Q: What does SevenNet-l3i5 (machine-learned potential) give for monoclinic TaPd₇ (C2/m, no. 12)?
A: The volume per atom is 15.7 Å³ per atom.

Q: What does HSE06+D3 give for monoclinic C₇H₄F₂Se (P2₁/m, no. 11) (at 1 gigapascals) (remark: without LO-TO splitting)?
A: The highest optical phonon frequency at Γ is 3227 cm-1.